First-principles data

formula, system, functional, remark, result
reaction Ru(chd)* → Ru* + chd* on Ru(0001), "chd: 1,3-cyclohexadiene", harmonic transition-state theory on rev-vdW-DF2, this method missed its lab check on barriers, "log10 of the forward rate constant in s⁻¹ (200 °C) 7.8; log10 of the forward rate constant in s⁻¹ (300 °C) 8.5; log10 of the forward rate constant in s⁻¹ (400 °C) 9.0; log10 of the backward rate constant in s⁻¹ (300 °C, per site at unit coverages) 7.4"
the reaction AlCl2* → AlCl* + Cl* on Mo(321), -, harmonic transition-state theory on optB88-vdW//rev-vdW-DF2, the same calculation in rev-vdW-DF2 missed its lab check on barriers, "log10 of the forward rate constant in s⁻¹ (200 °C) 11.2; log10 of the forward rate constant in s⁻¹ (300 °C) 11.5; log10 of the forward rate constant in s⁻¹ (400 °C) 11.6; log10 of the backward rate constant in s⁻¹ (300 °C, per site at unit coverages) 4.5"
decomposition of surface-bound N2O to surface-bound NO and nitrogen adatom on Ir(111), -, harmonic transition-state theory on r2SCAN+rVV10//rev-vdW-DF2, the same calculation in rev-vdW-DF2 missed its lab check on barriers, "log10 of the forward rate constant in s⁻¹ (200 °C) 9.1; log10 of the forward rate constant in s⁻¹ (300 °C) 9.8; log10 of the forward rate constant in s⁻¹ (400 °C) 10.3; log10 of the backward rate constant in s⁻¹ (300 °C, per site at unit coverages) -2.3; log10 of the reaction probability per collision from the gas (300 °C) -0.3"